DFT results

Formula & Case & Functional & d_min(Y–Se), q = 0 [Å] & off-centre displacement of the Y atom at charge 0 [Å] \\
\hline
rhombohedral bismuth triselenide & Y incorporated on the Bi sublattice & r2SCAN+rVV10 & 2.86 & 0.12 \\